{"compound": "α-germanium monotelluride", "space_group": "#160", "system": "aluminum atom occupying a germanium lattice site", "method": "r2SCAN+rVV10", "unpaired electrons (charge +1)": 0.0, "unpaired electrons (charge 0)": 1, "unpaired electrons (charge -1)": 0.0, "local moment on the Al atom (charge 0, in its PAW sphere) [μB]": 0.12}
{"compound": "hexagonal CaMg2", "space_group": "#194", "method": "DFT-r2SCAN", "lattice constant a [Å]": 6.227, "lattice constant c [Å]": 10.101, "observed": "a = 6.22, c = 10.1 Å (MgZn2 type (C14))"}